Calculations on stannite SnHgCu₂S₄ (-2.4% uniaxial strain along [100]) with PBEsol yield a volume per atom of 20.7 Å3/atom.

With PBEsol, we obtain for VTiHfSi₆ (#8) a formation energy of -0.43 eV atom⁻¹.